Computed values

compound & case & method & remark & removal energy (at the easiest site found, with any ligands taken from the surface) [eV] \\
\hline
H-saturated Si(110) (one H bonded to each top Si atom) after 2.4 HCl per nm² have been adsorbed & removal of one surface atom as SiHCl2(g), 1.25 nm² cell & HSE06//r²SCAN+rVV10 & not checked against measurements; a rebuilt layer, which a real surface needn't reach; an upper bound & 3.03 \\